Computed values

1. RhCo4 [R-3m], (10-11) surface, 6.6 Å film: PBEsol magnetic moment 1.52 μB per atom
2. ZnFeZr6 [C2/m, no. 12], neutral vacant Zn site (Va_{Zn}), simulation box of 32 atoms: PBEsol+DMFT largest lasting moment of a d shell in the paramagnet 0.690 μB, largest instantaneous moment of a d shell 1.857 μB